Calculated properties

Crystal	Space group	System	Theory	Remark	Result
InPtAgGa	F4̄3m, cubic	-	DFT-PBEsol	-	mean Fermi velocity 7.792 10⁵ m/s
WMoNi2	Pmm2	+0.8% biaxial strain in the (100) plane	LAK	doubtful	mean Fermi velocity 3.412 10⁵ m/s
ordered Hg₀.₅Zn₀.₅	P6̄m2, hexagonal	-	DFT-PBEsol	doubtful	mean Fermi velocity 12.57 10⁵ m/s
TiO	P63/mmc	-	DFT-PBE	-	mean Fermi velocity 1.990 10⁵ m/s
CuGaOS	P3m1	-	PW91	doubtful	mean Fermi velocity 3.576 10⁵ m/s
NiCu	P6̄m2, hexagonal	-	DFT (LDA)	doubtful	mean Fermi velocity 3.957 10⁵ m/s
hcp Y	P63/mmc	-	PBEsol+SOC	doubtful	mean Fermi velocity 2.608 10⁵ m/s
RuCoNi	P3m1, trigonal	+2% biaxial strain in the (0001) plane	DFT-PBEsol	-	mean Fermi velocity 2.906 10⁵ m/s; spin polarisation near the Fermi level -19.17 %; mean in-plane stress, positive in tension 10.28 GPa
RuCoAl₂	Fm3̄m, cubic	-	DFT-PBEsol	-	mean Fermi velocity 4.768 10⁵ m/s
ordered TiSi₀.₅Sn₀.₅	Pmmm, orthorhombic	-	DFT-PBEsol	doubtful	mean Fermi velocity 3.464 10⁵ m/s
ordered Sn₀.₅Ge₀.₅	P6₃/mmc, hexagonal	at 4 GPa	DFT (r2SCAN)	doubtful	mean Fermi velocity 11.10 10⁵ m/s
Co₃Fe	P3̄m1, trigonal	on the lattice of Co3Al	DFT-PBE	-	mean Fermi velocity 2.278 10⁵ m/s; spin polarisation near the Fermi level -73.40 %; largest spin moment on one atom 2.531 μB; Drude plasma energy (mean over directions) 5.355 eV; Drude plasma energy (in the basal plane) 5.559 eV; Drude plasma energy (along c) 4.922 eV